Simulation summary

According to r²SCAN, Li4AmAs2 (R-3m) has an ε″ (interband, 0.5 eV) of 12, an ε″ (interband, 0.75 eV) of 9.0, an ε″ (interband, 1 eV) of 4.7, an ε″ (interband, 1.25 eV) of 3.8, an ε″ (interband, 1.5 eV) of 2.7 and an ε″ (interband, 2 eV) of 2.0. According to r²SCAN, Ba5AuZn4 (P4/mmm, #123) has an ε″ (interband, 0.5 eV) of 40, an ε″ (interband, 0.75 eV) of 23, an ε″ (interband, 1 eV) of 21, an ε″ (interband, 1.25 eV) of 16, an ε″ (interband, 1.5 eV) of 11 and an ε″ (interband, 2 eV) of 11. According to r²SCAN, Sr3Pd7Ga2 (R-3m, #166) has an ε″ (interband, 0.5 eV) of 68, an ε″ (interband, 0.75 eV) of 49, an ε″ (interband, 1 eV) of 32, an ε″ (interband, 1.25 eV) of 23, an ε″ (interband, 1.5 eV) of 20 and an ε″ (interband, 2 eV) of 18. At the r²SCAN level, SrPt3 (R-3m) shows an ε″ (interband, 3 eV) of 10 and an ε″ (interband, 5 eV) of 5.3. At the r²SCAN level, PrScGe (I4/mmm, #139) shows an ε″ (interband, 3 eV) of 11 and an ε″ (interband, 5 eV) of 10. At the r²SCAN level, MnPt6In (P4/mmm, #123) shows an ε″ (interband, 0.5 eV) of 46, an ε″ (interband, 0.75 eV) of 49, an ε″ (interband, 1 eV) of 38, an ε″ (interband, 1.25 eV) of 30, an ε″ (interband, 1.5 eV) of 29 and an ε″ (interband, 2 eV) of 26. At the r²SCAN level, Y2RuRhAl (Imm2) shows an ε″ (interband, 0.5 eV) of 40, an ε″ (interband, 0.75 eV) of 49, an ε″ (interband, 1 eV) of 31, an ε″ (interband, 1.25 eV) of 21, an ε″ (interband, 1.5 eV) of 20 and an ε″ (interband, 2 eV) of 15. At the r²SCAN level, Ca2PdAg (P4/mmm, #123) shows an ε″ (interband, 0.5 eV) of 18, an ε″ (interband, 0.75 eV) of 19, an ε″ (interband, 1 eV) of 39, an ε″ (interband, 1.25 eV) of 29, an ε″ (interband, 1.5 eV) of 18 and an ε″ (interband, 2 eV) of 6.5. According to r²SCAN, Y5BSe4 (I4/m, #87) has an ε″ (interband, 0.5 eV) of 12, an ε″ (interband, 0.75 eV) of 3.6, an ε″ (interband, 1 eV) of 2.8, an ε″ (interband, 1.25 eV) of 2.6, an ε″ (interband, 1.5 eV) of 5.5 and an ε″ (interband, 2 eV) of 5.6. According to r²SCAN, Cu12Ga3Al (P4/mmm) has an ε″ (interband, 3 eV) of 7.8 and an ε″ (interband, 5 eV) of 6.8. At the r²SCAN level, NiRh2Pd2 (P-3m1, #164) shows an ε″ (interband, 0.5 eV) of 127, an ε″ (interband, 0.75 eV) of 74, an ε″ (interband, 1 eV) of 55, an ε″ (interband, 1.25 eV) of 44, an ε″ (interband, 1.5 eV) of 40 and an ε″ (interband, 2 eV) of 31. According to r²SCAN, Mg2Ni3Sn3 (P6_3/mcm, #193) has an ε″ (interband, 0.5 eV) of 76, an ε″ (interband, 0.75 eV) of 50, an ε″ (interband, 1 eV) of 39, an ε″ (interband, 1.25 eV) of 23, an ε″ (interband, 1.5 eV) of 18 and an ε″ (interband, 2 eV) of 26.